HSE06 on r2SCAN geometries predicts that an O atom (bonded to 1 In and 2 Ga; to 1 In, 2 Ga and 1 Zn without the defect; 3.97 Å from the defect) at an O vacancy holding one H (charge +1; as H on metal; the missing O was bonded to 2 In and 2 Zn; nearest metals In at 2.0 Å, Zn at 2.2 Å, In at 2.2 Å, Zn at 2.3 Å and Ga at 3.4 Å) in underdense amorphous InGaZnO₄ of density 5.24 g/cm³ (remark: such values missed their lab check; a learned potential made the glass; the sign means little, as η is near 1) has a quadrupole coupling C_Q of ¹⁷O of 4.62 MHz.